First-principles data

Calculations on one NH3 molecule on free-standing monolayer h-BN with a ten-atom hole (two fused rings) whose 8 rim atoms each carry one H (penetration transition state, optimized defect has two distinct faces, one denoted upper) with r²SCAN+rVV10 (remark: a lower path may be missing) yield a harmonic wavenumber of the guest with the sheet held still (highest mode) of 3573 cm-1, a harmonic wavenumber of the guest with the sheet held still (2nd highest mode) of 3549 cm-1, a harmonic wavenumber of the guest with the sheet held still (3rd highest mode) of 3449 cm-1, a harmonic wavenumber of the guest with the sheet held still (4th highest mode) of 1656 cm-1, a harmonic wavenumber of the guest with the sheet held still (5th highest mode) of 1652 cm-1 and a harmonic wavenumber of the guest with the sheet held still (6th highest mode) of 1131 cm-1.